1. Si dangling bond (backed by two O and one Si) with added H near the interface of SiO2 on Si(001) (model 2), 0.9 Å from interface 1 on the amorphous SiO2 side: DFT (r2SCAN) (remark: one site in one model; this method missed its lab check) equilibrium Si-H bond length, charge state 0 1.481 angstrom, harmonic Si-H stretch frequency at charge 0 2216 cm-1, anharmonic Si–H stretch-mode frequency at charge state 0 2148 cm-1, harmonic ω(Si-D) at charge state 0 1594 cm-1, anharmonic Si-deuterium stretching vibrational frequency in the 0 charge state 1559 cm-1